First-principles data

Crystal  Symmetry  Functional  Result
FeSbO4  Cmmm  r2SCAN+U shifted to the HSE06 gap  optical absorption edge at 1 μm⁻¹ (direct transitions only) 3.60 eV; calculated absorption edge offset above E$_{g}$ 0.37 eV; optical absorption edge at 10 μm⁻¹ (direct transitions only) 3.95 eV; α$_{direct}$ at λ = 589 nm 0.00 per μm; theoretical maximum power conversion efficiency of a 0.5 μm thick solar cell from direct absorption 1.0 %
RbMn(SO4)2  C2/m  r2SCAN+U  enthalpy of formation -1.84 eV atom⁻¹
Ta$_{4}$RuC$_{2}$  Cmcm, #63  DFT-r2SCAN  unscreened free-electron (Drude) plasma energy 3.87 eV; lowest of the three principal unscreened plasma energies 3.17 eV; energy of the lowest plasmon mode 22.40 eV; fraction of incident sunlight absorbed by an opaque specimen 43 %; luminous transmittance of a 10 nm thick film 19 %; spectral extent of optical hyperbolicity 0.00 eV
KSr$_{2}$GaO$_{4}$  Cmcm, #63  DFT-r2SCAN  volume per atom 16.9 A^3/atom
LaIn(PO$_{4}$)$_{2}$  P$\bar{3}$, #147  DFT-r2SCAN  mean net atomic charge of La from Bader analysis 2.31 e; mean net atomic charge of In from Bader analysis 2.14 e; mean net atomic charge of P from Bader analysis 3.89 e; mean net atomic charge of O from Bader analysis -1.53 e
MnSb2F12  P-1  r2SCAN+U+rVV10  mean Mn Bader volume 9.9 Å³; mean Sb Bader volume 8.3 Å³; mean F Bader volume 14.4 Å³
Hf2NiAg3  P4mm  DFT-r2SCAN  density of states at the Fermi energy including spin-orbit interaction 0.24 per eV per atom
ordered Ba$_{0.5}$Ca$_{0.5}$OHCl  P3m1, #156  r2SCAN shifted to the HSE06 gap  long-wavelength limit of the optical refractive index n$_{∞}$ 1.66; ε$_{inf}$ 2.76; 589 nm refractive index 1.68; optical birefringence (λ → ∞) 0.006; birefringence at 589 nm 0.008; Abbe number 50
Bi(TeO3)F  P21/m  DFT-HSE06  calculated VBM–CBM gap 4.43 eV
Fe$_{3}$NiP$_{2}$  Pmc2$_{1}$, #26  DFT-r2SCAN  bulk modulus 215 GPa
CoZn$_{8}$  I4/mmm, #139  DFT-r2SCAN  ω$_{p}$ 5.35 eV; rms band velocity at the Fermi level 7.88 ×10⁵ m/s; ρλ 15.0 ×10⁻¹⁶ Ω m²; min. plasma freq. 4.77 eV; plasma frequency along the direction where it is highest 6.37 eV; ρλ along the most favorable axis 11.4 ×10⁻¹⁶ Ω m²
rubidium tetrachloroplatinate  P4/mmm, #123  r2SCAN+rVV10  volume per atom 31.2 A^3/atom